Computed values

[MACE-MPA-0 (machine-learned potential)] C6 Si2 Ti1 W3 in No. 157 (remark: doubtful: the cell and its end members may not have kept one structure): WSiC2–WTiC2 mixing energy (P3m1 endmembers as reference) = 138.2 meV/atom
[DFT (LDA)] C6 Si1 Ti2 W3 in No. 189 (remark: doubtful: it includes the strain energy of another functional's geometry): WSiC2–WTiC2 mixing energy (P3m1 endmembers as reference) = 36.06 meV/atom